Simulation summary

* LiAlSi<sub>2</sub>N<sub>4</sub> (space group #82): PET-OMAD-S+D3(BJ) (machine-learned potential) Voigt–Reuss–Hill shear modulus 116.9 GPa, E<sub>VRH</sub> 291.1 GPa, elastic stiffness constant C<sub>11</sub> 292.2 GPa, elastic stiffness constant C<sub>12</sub> 120.3 GPa, elastic stiffness constant C<sub>13</sub> 156.2 GPa, elastic stiffness constant C<sub>33</sub> 263.8 GPa
* In<sub>2</sub>Ga<sub>2</sub>S<sub>3</sub>Se (space group #156): PET-MAD-S 1.6+D3(BJ) (machine-learned potential) Voigt–Reuss–Hill shear modulus 18.57 GPa, E<sub>VRH</sub> 47.03 GPa, elastic stiffness constant C<sub>11</sub> 90.98 GPa, elastic stiffness constant C<sub>12</sub> 30.17 GPa, elastic stiffness constant C<sub>13</sub> 11.72 GPa, elastic stiffness constant C<sub>33</sub> 41.91 GPa
* ordered Sn<sub>0.2</sub>Si<sub>0.8</sub>C (space group #82): MACE-MPA-0 (machine-learned potential) Voigt–Reuss–Hill shear modulus 134.0 GPa, E<sub>VRH</sub> 325.2 GPa, elastic stiffness constant C<sub>11</sub> 339.0 GPa, elastic stiffness constant C<sub>12</sub> 97.09 GPa, elastic stiffness constant C<sub>13</sub> 131.7 GPa, elastic stiffness constant C<sub>33</sub> 303.9 GPa
* PNbO<sub>4</sub> (space group #65): SevenNet-l3i5 (machine-learned potential) Voigt–Reuss–Hill shear modulus 100.5 GPa, E<sub>VRH</sub> 270.4 GPa
* Ba<sub>2</sub>TiPbO<sub>6</sub> (space group #123): MACE-MPA-0 (machine-learned potential) Voigt–Reuss–Hill shear modulus 73.31 GPa, E<sub>VRH</sub> 185.6 GPa, elastic stiffness constant C<sub>11</sub> 235.4 GPa, elastic stiffness constant C<sub>12</sub> 81.03 GPa, elastic stiffness constant C<sub>13</sub> 83.54 GPa, elastic stiffness constant C<sub>33</sub> 221.7 GPa
* WZ AlAs: PBE+D3(BJ) Voigt–Reuss–Hill shear modulus 39.77 GPa, E<sub>VRH</sub> 100.8 GPa, elastic stiffness constant C<sub>11</sub> 131.0 GPa, elastic stiffness constant C<sub>12</sub> 49.87 GPa, elastic stiffness constant C<sub>13</sub> 34.35 GPa; vs measured: AlAs (F-43m): shear modulus = 42.4 GPa, Young's modulus = 116 GPa
* HgCdSTe (space group R3m): PET-OMat-S (machine-learned potential) Voigt–Reuss–Hill shear modulus 9.38 GPa, E<sub>VRH</sub> 25.98 GPa, elastic stiffness constant C<sub>11</sub> 56.82 GPa, elastic stiffness constant C<sub>12</sub> 27.73 GPa, elastic stiffness constant C<sub>13</sub> 25.52 GPa, elastic stiffness constant C<sub>33</sub> 69.75 GPa
* ordered Si<sub>0.5</sub>Ge<sub>0.5</sub> (space group #53): GFN1-xTB (tight binding) Voigt–Reuss–Hill shear modulus 39.47 GPa, E<sub>VRH</sub> 101.4 GPa
* Zr<sub>3</sub>Ge<sub>3</sub>N<sub>8</sub> (space group #146): SevenNet-0 (machine-learned potential) Voigt–Reuss–Hill shear modulus 32.82 GPa, E<sub>VRH</sub> 91.52 GPa, elastic stiffness constant C<sub>11</sub> 167.7 GPa, elastic stiffness constant C<sub>12</sub> 107.3 GPa, elastic stiffness constant C<sub>13</sub> 139.5 GPa, elastic stiffness constant C<sub>33</sub> 253.8 GPa
* CdSb<sub>4</sub>Te<sub>7</sub> (space group #164): rVV10 (remark: doubtful) Voigt–Reuss–Hill shear modulus 16.41 GPa, E<sub>VRH</sub> 42.99 GPa, elastic stiffness constant C<sub>11</sub> 67.17 GPa, elastic stiffness constant C<sub>12</sub> 26.67 GPa, elastic stiffness constant C<sub>13</sub> 27.59 GPa, elastic stiffness constant C<sub>33</sub> 46.51 GPa
* CuBiPCl (space group #156): PET-MAD-S 1.6+D3(BJ) (machine-learned potential) Voigt–Reuss–Hill shear modulus 15.84 GPa, E<sub>VRH</sub> 41.12 GPa, elastic stiffness constant C<sub>11</sub> 72.73 GPa, elastic stiffness constant C<sub>12</sub> 25.80 GPa, elastic stiffness constant C<sub>13</sub> 13.60 GPa, elastic stiffness constant C<sub>33</sub> 58.48 GPa
* NiCu<sub>4</sub> (space group #166): MEAM (force field) Voigt–Reuss–Hill shear modulus 58.49 GPa, E<sub>VRH</sub> 155.4 GPa, elastic stiffness constant C<sub>11</sub> 253.5 GPa, elastic stiffness constant C<sub>12</sub> 110.6 GPa, elastic stiffness constant C<sub>13</sub> 89.02 GPa, elastic stiffness constant C<sub>33</sub> 271.6 GPa